formula  space group  theory  volumetric mass density [g cm⁻³]  E_hull (compound itself excluded from the hull) [meV/atom]  cohesive energy Ec [eV atom⁻¹]  density of states at the Fermi level [per eV per atom]
Nb8Mn  I4/mmm, no. 139  DFT-r2SCAN  8.41  25  6.06  1.13